BiCu16Ga8Al7Te32 [P-4] was studied in mBJ, where its mBJ-calculated energy gap Eg equals 1.21 eV.

Ga4Al2O9 [C2/m] was studied in mBJ, where its mBJ-calculated energy gap Eg equals 5.11 eV.